Simulation summary

TaNbC2 (P-1, no. 2), Vac_C× (site 3 of 5), 32 atoms per supercell, pure elements as reference / DFT-r2SCAN / E_f: 0.73 eV
Sr4TaTi3O12 (Im-3m, no. 229) / BEEF-vdW / density of states within about 0.4 eV of the Fermi energy: 0.178 states/eV per atom